- SiCl4-adsorbed α-quartz SiO2 (0001) surface, 9.7 geminal silanol groups/nm², molecularly adsorbed at 0.70 per nm²: RPA@PBEsol//r2SCAN+rVV10 (remark: not checked against measurements) adsorption energy (negative if bound) -0.24 eV
- SF6 on clean CoSi2(111) with a Si-Co-Si trilayer termination, molecularly adsorbed at 0.91 per nm²: r2SCAN+rVV10 (remark: not checked against measurements; at best metastable, as a reacted form is lower in r2SCAN+rVV10) adsorption energy (negative if bound) -0.22 eV
- Cl2-adsorbed hydroxylated m-HfO2 (-111) surface, 2.3 bridging and 2.3 terminal OH groups/nm², molecularly adsorbed at 0.76 per nm²: r2SCAN+rVV10 (remark: not checked against measurements) adsorption energy (negative if bound) -0.76 eV
- SiMe3(NMe2) adsorbed on hydroxylated β-Ga2O3(010), with 5.8 terminal OH and 5.8 bridging OH per nm², molecularly adsorbed at 0.73 per nm²: HSE06-D3//r2SCAN+rVV10 (remark: not checked against measurements) adsorption energy (negative if bound) -0.97 eV
- thiophene adsorbed on TiN(111), with a full layer of O in the places of the next N, molecularly adsorbed at 1.08 per nm²: rev-vdW-DF2 (remark: not checked against measurements; an idealized termination) adsorption energy (negative if bound) -0.41 eV
- CoH(PF3)4* on Co/Si-terminated CoSi(100) with Si* preadsorbed at 15.4 nm⁻², lateral cell area: 1.56 nm²: RPBE//rev-vdW-DF2 (remark: the same calculation in rev-vdW-DF2 missed its lab check on clean surfaces; the layer is metastable) adsorption energy (negative if bound) 0.28 eV, change in adsorption energy from the clean surface (positive if weaker) -0.30 eV
- Ru(dmpd)2 adsorbed on Ru(0001) precovered with 3.8 NH per nm², 1.59 nm² cell, dmpd: 2,4-dimethylpentadienyl: r2SCAN+rVV10//rev-vdW-DF2 (remark: the same calculation in rev-vdW-DF2 missed its lab check on clean surfaces) adsorption energy (negative if bound) -0.78 eV, change in adsorption energy from the clean surface (positive if weaker) 0.75 eV
- SiH3(NiPr2) on a Si(100)-(2×1) slab whose dimers each hold one NH2 and one H, with all NH2 on the same side of the row, molecularly adsorbed at 0.85 per nm²: RPBE-D3//r2SCAN+rVV10 (remark: not checked against measurements) adsorption energy (negative if bound) -0.46 eV
- CH4 on clean InP(110), molecularly adsorbed at 0.68 per nm²: r2SCAN+rVV10 (remark: this method missed its lab check) adsorption energy (negative if bound) -0.23 eV
- SiH2Cl2 adsorbed on single-layer WS2 without a substrate, molecularly adsorbed at 0.72 per nm²: r2SCAN+rVV10 (remark: not checked against measurements) adsorption energy (negative if bound) -0.32 eV
- CpH* on Mo(321): optB88-vdW//rev-vdW-DF2 (remark: the same calculation in rev-vdW-DF2 missed its lab check) adsorption energy (negative if bound) -2.48 eV, formation energy (against CH4(g) and H2(g)) 3.50 eV
- SiHMe3 adsorbed on bare cubic TaN(100), distorted, molecularly adsorbed at 0.65 per nm²: rev-vdW-DF2 (remark: the same calculation in r2SCAN+rVV10 missed its lab check; the thin slab distorts; the surface is metastable, as it has a lower form; at best metastable, as a reacted form is lower in r2SCAN+rVV10) adsorption energy (negative if bound) -0.72 eV
- CH3C(CH3)O(ads) on W(110): RPBE//rev-vdW-DF2 (remark: the same calculation in rev-vdW-DF2 missed its lab check) adsorption energy (negative if bound) -0.73 eV, formation energy (against CH4(g), H2O(g) and H2(g)) 2.45 eV
- iPrOH adsorbed on hydroxylated α-Al2O3(0001), with 15.3 bridging OH per nm², molecularly adsorbed at 0.73 per nm²: ωB97M-V//r2SCAN+rVV10 (remark: not checked against measurements) adsorption energy (negative if bound) -0.79 eV
- N2O adsorbed on the clean Cu(111) surface, molecularly adsorbed at 1.14 per nm²: vdW-DF2 (remark: the same calculation in r2SCAN+rVV10 missed its lab check; at best metastable, as a reacted form is lower in r2SCAN+rVV10) adsorption energy (negative if bound) -0.16 eV
- SiCl4 on a clean Ge(111) slab with a (2×2) adatom–rest-atom structure, molecularly adsorbed at 0.60 per nm²: ωB97M-V//r2SCAN+rVV10 (remark: the same calculation in r2SCAN+rVV10 missed its lab check; at best metastable, as a reacted form is lower in r2SCAN+rVV10) adsorption energy (negative if bound) -0.60 eV